Computed values

rev-vdW-DF2 run on reaction Rh(CH2CHCH2)3(gas) + 3/2 CH3CH(CH3)OH(gas) ⟶ Rh(solid) + 3/2 CH3C(CH3)O(gas) + 3 CH3CHCH2(gas) (remark: this method missed its lab check, putting depositions too far uphill) finished: reaction energy without zero-point or thermal corrections = -0.84 eV, Gibbs free energy change at 200 °C for gaseous reactants and products each at 1 bar = -2.90 eV, Gibbs free energy change at 300 °C for gaseous reactants and products each at 1 bar = -3.30 eV, Gibbs free energy change at 400 °C for gaseous reactants and products each at 1 bar = -3.69 eV